Formula; Space group; System; Theory; Calculated band gap [eV]
Hg5Se2Te3; R3m; on the lattice of Cd5Se2Te3; DFT-PBE; 0.00
KScO₂; R3̄m, no. 166; -3% axial strain in the [11̄00] direction; DFT-PBEsol; 3.44
monoclinic CsHSO₄; -; -; PBEsol+D3(BJ); 5.63
In3Al3PAs5; P3m1; +3% biaxial strain in the (0001) plane; HSE06@PBE; 1.21
Ti₆CN₅; C2/m, no. 12; -; DFT-PBEsol; 0.00
WS₃; Pm3̄m, no. 221; biaxial ε∥ = +2.4%, (111) plane; PBE0; 0.00
Li₂VO₂; C2/m, no. 12; -; DFT-PBE; 0.80
Ga₃AlP₄; P4̄m2, no. 115; fixed Ga₃AlAs₄ cell; GW (G0W0 from PBE); 1.52
GeSi3; Pm; -; DFT-PBEsol; 0.42
ZnSn₃O₄; P4mm, no. 99; under 3 GPa; DFT-r2SCAN; 0.53
beta-Ge₃N₄; -; relaxed from P63/m; HSE06@PBE; 3.63
WMoO6; Cmcm; -3% biaxial strain in the (001) plane; DFT-PBEsol; 0.37